Task: estimate the rev-vdW-DF2 result for the reaction SiHCl* → SiH* + Cl* on Co(0001) (remark: this method missed its lab check).
Answer: activation barrier from the adsorbed reactant 0.06 eV